Task: estimate the HSE06 result for the neutral barium self-interstitial (Ba_i) in Al6Ba5 [P-6m2] (33-atom host supercell).
Answer: density of states within about 0.4 eV of the Fermi level 0.474 states/eV per atom

Task: estimate the HSE06 result for the (11-20) surface of HfN4Ti2Zr [R-3m] (7.8 Å thick layer).
Answer: theoretical band gap 0.00 eV

Q: What does vdW-DF2 give for the (0001) surface of IrPt3Sb8 [R-3] (3.7 Å thick layer)?
A: The density of states within about 0.2 eV of the Fermi level is 0.516 states/eV per atom.

Task: estimate the mBEEF result for cesium on the rubidium site (Cs_Rb) in Cu2RbS4V [Ama2] (1 out of 4) (remark: doubtful: it includes the strain energy of another functional's geometry).
Answer: substitution energy -0.14 eV

Task: estimate the BLYP result for a neutral missing magnesium atom (Va_Mg) in CoMgRuV [F-43m] (32-atom simulation cell, with respect to the elemental phases) (remark: doubtful: it includes the strain energy of another functional's geometry).
Answer: formation energy 1.11 eV

Task: estimate the r²SCAN result for a sheet of VSnSe4 [C2/m] (1 layer).
Answer: magnetic moment 0.19 μB per atom

Task: estimate the optPBE-vdW result for the (10-10) surface of BaPdAg2In4 [R-3m] (6.7 Å film).
Answer: work function 3.84 eV

Task: estimate the r2SCAN+rVV10+SOC result for the (11-20) surface of Sc4RhInGa2 [R-3m] (11.8 Å film) (remark: doubtful: it includes the strain energy of another functional's geometry).
Answer: surface energy 1.31 J/m²

Task: estimate the GGA-PBEsol result for a (100) film of Ta4Mo (about 11 Å thick ({210} on the underlying cubic axes), with Zr for the outermost Ta).
Answer: density of states within about 0.2 eV of the Fermi level 1.188 states/eV per atom

Q: What does GGA-PBEsol give for the (11-20) surface of Nd2CN2O2 [P-3m1] (3.8 Å film)?
A: The surface energy is 0.71 J/m².

Q: What does optB86b-vdW give for copper on the nickel site (Cu_Ni) (site 2 of 2) in B3CoFeNi [Cm] (1 out of 6) (remark: doubtful: it includes the strain energy of another functional's geometry)?
A: The substitution energy is 1.26 eV.

Q: What does PET-OMat-S (machine-learned potential) give for Cr2GdSi2 [I4/mmm]?
A: The elastic constant C11 is 161.2 GPa, the elastic constant C12 is 94.82 GPa, the elastic constant C13 is 101.1 GPa, the elastic constant C33 is 288.6 GPa and the elastic constant C44 is -203.4 GPa.